Computed values

| compound | symmetry | case | theory | remark | result |
|---|---|---|---|---|---|
| Y₂ScInN₄ | R3̄m | +3% (101̄0) biaxial strain | PET-MAD-S 1.6+D3(BJ) (machine-learned potential) | - | energy relative to the unstrained cell 25.52 meV/atom; mean in-plane stress, positive in tension 9.782 GPa |
| ZrMoS₄ | P6̄m2 | -1.6% (0001) biaxial strain | GFN1-xTB (tight binding) | doubtful: it relaxed to a cell whose proportions differ from the given one's by over 8% | energy relative to the unstrained cell 5.607 meV/atom; mean in-plane stress, positive in tension -2.980 GPa |
| NaZn₂Ge₂ | I4/mmm | uniaxial strain ∥ [001]: -2% | MACE-MPA-0 (machine-learned potential) | - | energy relative to the unstrained cell 1.405 meV/atom; uniaxial stress, positive in tension -1.125 GPa |
| ZrTi₃O₈ | Cm | uniaxial strain ∥ [100]: +2% | DFT (PBEsol) | - | energy relative to the unstrained cell 1.332 meV/atom; uniaxial stress, positive in tension 1.914 GPa |